{"compound": "β-Si3N4(0001) with 6.0 NH2 and 6.0 NH per nm²", "system": "reaction N-H* + Ir(acac)3 → N-Ir(acac)2* + Hacac (first ligand exchange), 1.50 nm² cell", "method": "r²SCAN+rVV10", "zero-point energy correction to the activation energy from the adsorbed state [eV]": -0.03}
{"compound": "H-terminated Si(111) (one H per surface Si atom)", "system": "etch step (*Si)GeH2F + HF(g) + H2O(g) → *SiH + GeH2F2(g) + H2O(g) (HF breaking the last Ge-Si back bond, with H2O as the proton's relay), 1.15 nm² cell", "method": "r²SCAN+rVV10", "ZPE correction to the activation energy from the adsorbed state [eV]": -0.10, "vibrational zero-point correction to the saddle-point energy relative to the infinitely separated reactants [eV]": 0.07, "zero-point contribution to the pre-reaction co-adsorption energy of the two molecules [eV]": 0.17, "zero-point vibrational energy (ZPVE) correction to the reaction energy, with reactants and products at infinite separation [eV]": 0.01}
{"compound": "Si(110) surface covered with adsorbed hydrogen", "system": "reaction H* + H* → H2(g) (recombinative desorption) at two bonded surface atoms (Si-H and Ge-H), 1.25 nm² cell", "method": "r²SCAN+rVV10", "remark": "other bonds change too; the surface rearranged as it relaxed", "zero-point energy difference between transition state and initial state [eV]": -0.10, "ZPE correction to the reaction energy, with separated products as the final state [eV]": -0.16}
{"compound": "Ge(111), with one H on each top Ge atom", "system": "etch step (*Ge)3GeH + NH3(g) → (*Ge)2GeH(NH2) + *GeH (NH3 breaking the Ge-Ge back bond), 1.25 nm² cell", "method": "r²SCAN+rVV10", "ZPE correction to the activation energy from the adsorbed state [eV]": -0.11, "vibrational zero-point correction to the saddle-point energy relative to the infinitely separated reactants [eV]": -0.08, "ΔZPE for reactant adsorption [eV]": 0.03, "zero-point term in the energy of reaction, referenced to the separated reactants [eV]": -0.03}
{"compound": "OH-terminated α-quartz SiO2(0001) (geminal silanols, 9.7 OH/nm²)", "system": "etch step (*O)SiF3 + NH3(g) → *OH + SiF3(NH2)(g) (NH3 breaking the last Si-O back bond; once the site has reacted with 1 HF), 1.44 nm² cell", "method": "r²SCAN+rVV10", "ZPE correction to the activation energy from the adsorbed state [eV]": 0.00, "vibrational zero-point correction to the saddle-point energy relative to the infinitely separated reactants [eV]": 0.10, "ΔZPE for reactant adsorption [eV]": 0.1, "zero-point vibrational energy (ZPVE) correction to the reaction energy, with reactants and products at infinite separation [eV]": 0.01}
{"compound": "chlorinated monoclinic HfO2(-111), with 2.3 terminal Cl and 6.9 bridging Cl per nm²", "system": "etch step *HfCl2 + *O + HF(g) + H2O(g) → *HfCl2-F + *O-H + H2O(g) (HF splitting its H-F bond over HfCl2 and O, with H2O as the proton's relay), at a site where one Hf atom starts bonded to O at 1.98, O at 2.03, O at 2.06, O at 2.17, O at 2.31, Cl at 2.42, Cl at 2.73 Å, 1.31 nm² cell", "method": "r²SCAN+rVV10", "remark": "includes the strain of a crowded layer", "zero-point correction to the activation barrier from the adsorbed state [eV]": -0.04, "change in zero-point energy from the separated reactants to the transition state [eV]": 0.13, "zero-point energy correction to the co-adsorption energy of the reactant pair before reaction [eV]": 0.16, "ZPE(separated products) − ZPE(separated reactants) [eV]": 0.08}
{"compound": "(111) surface of platinum carrying 0.9 Br per nm² on the terrace", "system": "etch step *PtBr + *Br → PtBr2(g) (the Pt is an adatom, and takes Br from the terrace), 1.07 nm² cell", "method": "r²SCAN+rVV10", "remark": "its electronic state is in doubt", "ΔZPE‡ [eV]": -0.01}
{"compound": "SnF4(001)", "system": "ligand transfer F* + SiCl4 → Cl* + SiFCl3, which hands Cl to a top Sn atom (originally bonded to 6 F), 1.65 nm² cell", "method": "r²SCAN+rVV10", "zero-point correction to the activation barrier from the adsorbed state [eV]": 0.00, "change in zero-point energy from the separated reactants to the transition state [eV]": 0.02, "ΔZPE of adsorption before reaction [eV]": 0.02, "ZPE(separated products) − ZPE(separated reactants) [eV]": 0.01}